Computed values

According to RPBE, a single Ag adatom on Ni(111) has a nearest-neighbor Ni distance at the saddle point of the minimum-barrier hop of 2.57 Å, a h<sub>TS</sub> of the easiest hop (zero at the clean surface's outermost atom) of 2.18 Å, a Bader charge at the saddle point for the most favorable hop of 0.06 e and a magnitude of the adatom's Hirshfeld spin moment at the transition state of the lowest-barrier hop of 0.00 Bohr magnetons.